First-principles data

Formula	Space group	System	Functional	Remark	Result
reaction Co(tmeda)Cl2* → Co(CH3N(CH2)CH2CH2N(CH3)CH3)Cl2* + H* on Si-terminated CoSi2(111)	-	tmeda: tetramethylethylenediamine	rev-vdW-DF2	this method missed its lab check; the barrier may be far too high, as the path may not begin at the reactant's lowest pose	activation energy from the adsorbed reactant 1.34 eV
wurtzite GaN	P63mc	Al on Ga's site next to interstitial F, charge 0, spin 1/2, about Cs symmetry, nucleus: F with 1 Al at 1.72 Å, part of the defect, 2.1 Å from the atom with the most spin	r2SCAN on HSE06 geometries	this charge is never the stable one; in a test radical the isotropic part was over 25% off the all-electron value	Fermi contact hyperfine constant for ¹⁹F 426 MHz; ¹⁹F dipolar hyperfine coupling T (A∥ = A_iso + 2T) 159 MHz
homonuclear pair of neutral lutetium atoms in isolation	-	lowest electronic state found, spin-unrestricted	scalar-relativistic ωB97M-V	unlike r2SCAN's	twice the total spin projection (2S_z) at 1.2 Å 4; twice the total spin projection (2S_z) at 1.8 Å 0.00; twice the total spin projection (2S_z) at 2 Å 2; twice the total spin projection (2S_z) at 2.2 Å 2; twice the total spin projection (2S_z) at 2.4 Å 0.00
β-Si3N4(0001) with 6.0 Si–H bonds and 6.0 NH groups per nm²	-	recoil ejection of SiH from the surface, kick along the outward normal to the group SiH as a whole, which has 3 Si-N bonds to the surface and whose Si lies 1.16 Å below the highest atom, 1.50 nm² cell at 0 K, one trajectory after a recoil of 19.9 eV, the departing fragment being the kicked atoms with any ligands that hung on them, less any that have broken away	r2SCAN molecular dynamics	may be off, as the trajectory didn't conserve energy well	restoring (binding) force on the ejecting fragment at 4.74 fs 7.59 eV/Å; restoring (binding) force on the ejecting fragment at 9.6 fs 9.47 eV/Å; restoring (binding) force on the ejecting fragment at 15.49 fs 7.82 eV/Å; restoring (binding) force on the ejecting fragment at 23.19 fs 7.27 eV/Å; restoring (binding) force on the ejecting fragment at 34.41 fs 5.45 eV/Å; restoring (binding) force on the ejecting fragment at 196.7 fs -1.66 eV/Å
monoclinic ZrO2	P21/c	Al on Zr's site next to interstitial F, charge -1, spin 1/2, about C1 symmetry, nucleus: Zr with 7 O at 2.09 to 2.29 Å and 1 F at 2.15 Å, 2.21 Å from the atom with the most spin	r2SCAN on HSE06 geometries	this charge is never the stable one; the isotropic part is numerically unsure by about 3 MHz; the isotropic part lacks core polarization; in a test radical the isotropic part was over 25% off the all-electron value	isotropic ⁹¹Zr HFCC 11.0 MHz
Mg at the coincidence interface of Ru(0001) with bcc Ta(110)	-	one solute atom per 0.76 nm², matched at 6:5 surface cells, rotated by 19.5°, Ta strained by 0.2% and -1.8%	PBEsol	the same calculation in r2SCAN missed its lab check; an idealized interface, with no sites tried inside the Ta; the conductor would break within itself first	change in Griffith work of interfacial separation per solute atom (Rice-Wang, negative if embrittling), solute on the ruthenium fracture surface -1.48 eV
ScAl	Pm-3m	S trapped at a vacancy of Sc, S next to 7 Sc and 3 Al, one Al atom moved from its own site to a site of Sc	r²SCAN	-	lowest of the three local vibrational mode energies of S (host atoms fixed) 24 meV; second-lowest of the three local vibrational mode energies of S (host atoms fixed) 24 meV; highest vibrational mode energy ħω of S (host atoms fixed) 33 meV
Re at the Mo(110)/bilayer graphene coincidence interface	-	substituting on the most open Mo site, one solute atom per 1.12 nm², matched at 16:22 surface cells, rotated by 6.2°, graphene strained by -0.1% and -2.6%	r2SCAN+rVV10	not checked against measurements; an idealized interface, with no sites tried inside the graphene	E_seg relative to a substitutional site in bulk Mo (negative if bound) 0.08 eV